Simulation summary

[ωB97X-D3(BJ)] the gas-phase abstraction AlCl3 + SiH3 → AlCl2 + SiH3Cl: R_Al–Cl (reacting bond in reactant 1) = 2.07 Å, Mayer bond index for the Al-Cl bond that reacts in the first reactant = 1.27, Hirshfeld atomic charge on aluminum in reactant 1 = 0.54 e
[harmonic transition-state theory on RPBE//rev-vdW-DF2] CHC(ads) → C2(ads) + H(ads) on the Mo(321) surface: log10 k_f(200 °C) in s⁻¹ = 6.1, log10 k_f(300 °C) in s⁻¹ = 7.3, log10 k_f(400 °C) in s⁻¹ = 8.2, log10(k_rev/s⁻¹) at 300 °C, per site at unit coverages = 4.1
[RPBE//rev-vdW-DF2] CH3N(CH2)CH3* + O* → CH3N(CH)CH3* + OH* step on the (110) surface of W (remark: not checked against measurements): reaction energy at infinite separation of the adsorbed species = 0.82 eV
[LDA] polar Pca2₁ ZrO2 containing Ca on 3.12% of cation sites together with compensating O-site vacancies on 1.56% of O sites, film constrained in plane to the (111) net of the polar phase, biaxially strained by -3%, own lowest-energy orientation, alloy modeled by one Zr31CaO63 SQS (remark: not checked against measurements): calculated bandgap (counting any defect levels) = 3.54 eV
[ωB97M-V//PBE0-D3(BJ)] gas-phase reaction RhCp(C4H6) → Rh(C4H6) + Cp, C4H6: butadiene (remark: not checked against measurements; unsure, as CCSD(T) disagrees): BDE_298 = 422.1 kJ/mol, reaction free energy at 298 K and 1 bar = 356 kJ/mol, reaction free energy at 500 K and 1 bar = 311 kJ/mol, reaction free energy at 700 K and 1 bar = 267 kJ/mol
[scalar-relativistic MP2] an isolated pair of neutral Ge and Cs atoms, lowest electronic state found, head-on collision, by centre-of-mass energy (remark: not checked against measurements): r_min at 1 eV = 2.353 Å, r_min at 3 eV = 2.111 Å, r_min at 10 eV = 1.805 Å, r_min at 30 eV = 1.507 Å, r_min at 100 eV = 1.180 Å, r_min at 300 eV = 0.913 Å
[r²SCAN] L10 PdZn (remark: not checked against measurements): resistivity–mean free path product for transport along a, constant-λ approximation = 14.6 ×10⁻¹⁶ Ω m², ρλ along the c axis at constant λ = 7.27 ×10⁻¹⁶ Ω m², orientation-averaged ρ₀λ figure of merit in the constant-mean-free-path approximation = 10.9 ×10⁻¹⁶ Ω m²
[r²SCAN] amorphous In-Ga-Zn-O (In:Ga:Zn = 1:2:1), Zn atom (bonded to 4 O; 3.73 Å from the defect) at an O vacancy (charge +2; the missing O was bonded to 1 In and 2 Ga; nearest metals In at 1.8 Å, Ga at 1.9 Å, Ga at 2.2 Å, Ga at 3.5 Å and Zn at 3.7 Å) (remark: not checked against measurements; a learned potential made the glass; includes a lasting rearrangement of the glass; without the cell's charged background, about 0.2 eV higher per unit of positive charge; with the core hole its sign may differ): ΔE_B(Zn 1s, initial state) with respect to the pristine-film Zn average = -0.35 eV, ΔE_B(Zn 1s, initial state) with respect to the same site in the defect-free cell = -0.09 eV
[r2SCAN+rVV10] wurtzite AlN with B on 16.7% of the cation sites, with the dopants filling whole columns along c, stress-free, Al40B8N48 cell (remark: not checked against measurements): a = 3.021 Å, c-axis length = 4.821 Å
[HSE06-D3(BJ)//r2SCAN+rVV10] bare amorphous InGaZnO4, etch step HBr(g) → Br (on 2 Zn) + H (on 1 O) (HBr splitting its H-Br bond, starting over In and O), 1.16 nm² cell (remark: not checked against measurements; one patch of a glass that a learned potential made): reaction energy from the separated reactants to the product = -2.88 eV
[rev-vdW-DF2] the reaction SiH2I2* → SiHI2* + H* on Si-terminated NiSi2(111) (remark: this method missed its lab check): reaction barrier measured from the adsorbed reactant = 0.67 eV, apparent activation energy relative to the gas-phase reactant = 0.13 eV
[r2SCAN+rVV10] bare Pt(111), etch step ClF3(g) → ClF (on 1 Pt) + 2 F (each on 1 Pt) (ClF3 breaking its Cl-F bond), 1.07 nm² cell (remark: its electronic state is in doubt): ZPVE correction to ΔE_rxn (product relative to separated reactants) = -0.01 eV
[transition-state theory on HSE06-D3(BJ)//r2SCAN+rVV10] amorphous HfO2 with 6.7 OH per nm², H2O adsorbed on a full inhibitor layer of hexamethyldisilazane (bound by SiMe3(NHSiMe3) + H* → SiC3H9* + SiC3H11N; 2.5 per nm²), 1.19 nm² cell, gas at 10 Pa (remark: r2SCAN+rVV10 missed its lab check on layers' densities and losses; one patch of a glass that a learned potential made): log10 θ_mol,eq (fractional, non-reactive) at 250 °C = -4.3
[scalar-relativistic r2SCAN] isolated Br⁰–Mo⁰ atom pair, lowest-energy electronic solution found: E_HOMO at R = 0.3 Å = -3.57 eV, E_HOMO at R = 0.35 Å = -4.26 eV, E_HOMO at R = 0.4 Å = -4.67 eV, E_HOMO at R = 0.45 Å = -5.34 eV, E_HOMO at R = 0.5 Å = -4.93 eV, E_HOMO at R = 0.6 Å = -3.70 eV
[B3LYP-D4/C-PCM with no outer waters] aqueous [Ce(H2O)9]4+ complex, tricapped trigonal prismatic, singlet: highest harmonic frequency = 3809 cm-1
[r2SCAN+rVV10] one Zn atom on substrate-free monolayer 1H-WS2 with one vacant W site (remark: not checked against measurements; the atom falls into the opening, which then holds it; leaving the opening costs more): cross-layer diffusion barrier starting at the landing site = 0.00 eV
[rev-vdW-DF2] CF2CCHCCF adsorbed on Al-terminated θ-CuAl2(001) (remark: this method missed its lab check on binding energies): ΔG_ads (harmonic approximation, 200 °C, 10 Pa) = -2.97 eV, ΔG_ads (harmonic approximation, 300 °C, 10 Pa) = -2.64 eV, ΔG_ads (harmonic approximation, 400 °C, 10 Pa) = -2.32 eV
[r2SCAN+rVV10//rev-vdW-DF2] reaction Al(CH3)3(g) + CoCl2(g) → CoAl(s) + 1/2 C2H6(g) + 2 CH3Cl(g) (remark: this method missed its lab check, putting depositions too far uphill): electronic energy of reaction = -1.87 eV, ΔG at 200 °C with each gas at 1 bar = -1.53 eV, ΔG at 300 °C with each gas at 1 bar = -1.48 eV, ΔG at 400 °C with each gas at 1 bar = -1.43 eV
[r2SCAN+rVV10] polar orthorhombic (Pca21) Hf0.75Zr0.25O2 with uncompensated vacancies on 1.56% of the O sites, stress-free, one quasi-random Hf24Zr8O63 cell (remark: not checked against measurements): a = 5.241 Å, lattice constant b = 5.029 Å, c-axis length = 5.045 Å
[RPBE on rescaled rev-vdW-DF2 geometries] single B_Si defect 4.5 Å beneath the Si-terminated CoSi2(111) surface (remark: the same calculation in rev-vdW-DF2 missed its lab check on pure metals; the thin clean slab is slightly more stable with its upper planes slid; a whole plane shifted sideways, so it may depend on the slab's size; reference state: a whole plane shifted sideways, so it may depend on the slab's size): seg. energy (ref. like site at depth 6.1 Å, negative favors this site) = -0.06 eV
[r2SCAN-D4//ωB97X-D3(BJ)] the gas-phase dissociative ionization e⁻ + (CH2SiH2)2 → C2H7Si2⁺ (SMILES [CH]1[SiH2]C[SiH2]1) (rearranged) + H + 2 e⁻, parent molecule: 1,3-disilacyclobutane (remark: not checked against measurements): 0 K thermochemical limit for the reaction = 10.63 eV
[HSE06] CaMg2 (P63/mmc), r2SCAN structure: ballistic conductance per unit area across the (0001) plane = 0.430 ×10¹⁵ S/m², ballistic conductance per unit area across the (10-10) plane = 0.420 ×10¹⁵ S/m², ballistic conductance per unit area across the (11-20) plane = 0.439 ×10¹⁵ S/m², ballistic conductance per unit area across the (10-11) plane = 0.442 ×10¹⁵ S/m²
[PBEsol ΔSCF on r2SCAN+rVV10 geometries] clean β-Ga2O3(010) slab, surface Ga atom (bonded to 3 O, and to O of the adsorbate; 0.1 Å below the adsorbate-free surface's top heavy atom; Ga-O 1.76 to 1.87 Å, Ga-adsorbate O 1.92 Å) beside reacted acetic acid (split into C2H3O2 (on Ga) and H (on O)), areal coverage of 0.73 per square nanometer (remark: its lab check passed, but had no case like this; the surface is metastable, as it has a lower form; other products may be lower): Ga 2p3/2 binding energy shift relative to the substrate peak = -0.05 eV
[r²SCAN] c-BN, interstitial hydrogen (H_i), q = +1 (remark: rough, as an atom is too loosely held to be harmonic): H–N stretching force constant for the nearest N atom = 38.2 eV/Å², H–B stretching force constant for the nearest B atom = 5.3 eV/Å², H–N stretching force constant for the 2nd nearest N atom = 2.6 eV/Å², H–B stretching force constant for the 2nd to 3rd nearest B atoms = 3.8 eV/Å²
[r2SCAN+rVV10] 5-layer stack of MoS2 in AbA BcB CaC BcB AbA stacking, site letters run upward through the stack, cations lowercase and anions uppercase (remark: not checked against measurements): interlayer binding energy E_b per interface = 22.13 meV/Å²
[harmonic transition-state theory on r2SCAN+rVV10//rev-vdW-DF2] elementary step SiH2Cl2* + * → SiH2Cl* + Cl* on C54-TiSi2(111) with Si termination (remark: the same calculation in rev-vdW-DF2 missed its lab check on barriers; only an estimate, as no saddle converged): log10 k_f(200 °C) in s⁻¹ = 10.6, log10 k_f(300 °C) in s⁻¹ = 11.0, log10 k_f(400 °C) in s⁻¹ = 11.2, log10(k_rev/s⁻¹) at 300 °C, per site at unit coverages = 8.7, log10 of the reactive sticking probability at 300 °C = -1.3
[r2SCAN+rVV10] w-AlN(0001) capacitor with IrO2-terminated SrIrO3(001) electrodes under short-circuit boundary conditions, 8 cation planes thick, cubic perovskite SrIrO3 strained to fit the film, single domain, planes counted from the interface that the polarization points away from (remark: not checked against measurements; an electrode reconstructed; an interface reacted): mean net Bader charge on the cations of cation layer 1 = 2.42 e, mean net Bader charge on the cations of cation layer 2 = 2.39 e, mean net Bader charge on the cations of cation layer 3 = 2.39 e, mean net Bader charge on the cations of cation layer 4 = 2.40 e, mean net Bader charge on the cations of cation layer 5 = 2.40 e, mean net Bader charge on the cations of cation layer 6 = 2.39 e
[LAK + Boltzmann transport with a constant relaxation time] AuCu3-type YTl3 (Pm-3m), r2SCAN-optimized geometry (remark: the same calculation in r2SCAN missed its lab check on Hall coefficients for a constant mean free path; the mean Hall coefficient's sign depends on the scattering that is assumed): 295 K ordinary Hall coeff. (low field, − for electrons, + for holes) = -2.74 ×10⁻¹⁰ m³/C
[r2SCAN-D4//ωB97X-D3(BJ)] electron-induced cleavage of a free BCl(OH) molecule into neutral BCl, the OH⁺ fragment ion and 2 outgoing electrons (remark: not checked against measurements): 0 K thermochemical limit for the reaction = 17.91 eV
[ωB97M-V//ωB97X-D3(BJ)] the gas-phase dissociative ionization e⁻ + AsHF2 → AsF2⁺ + H + 2 e⁻ (remark: not checked against measurements): 0 K thermochemical limit for the reaction = 11.84 eV
[optB88-vdW//rev-vdW-DF2] the reaction Mo(OH)* → Mo* + OH* on Mo/N-terminated β-Mo2N(001) (remark: this method puts whole depositions too far uphill): reaction energy at infinite separation of the adsorbed species = 0.69 eV
[r²SCAN] AlN (P63mc), ordered alloy with Sc on 1 of 4 Al sites, wurtzite structure, neutral Al3ScN4 cell of symmetry P3m1, Sc fills whole (0001) planes, in tension along [0001], other stresses relaxed: true tensile stress at 15% strain = 35.2 GPa, true tensile stress at 16.5% strain = 35.5 GPa, true tensile stress at 17.5% strain = 35.5 GPa, true tensile stress at 18.8% strain = 34.3 GPa, true tensile stress at 20% strain = 30.9 GPa